First-principles data

r²SCAN-D4//ωB97X-D3(BJ) gives gas-phase dissociative attachment (e + PH(NH2) → NH2⁻ + PH) (remark: not checked against measurements; a structure keeps a stray imaginary mode) a thermochemical threshold E_th(0 K) of 2.64 eV.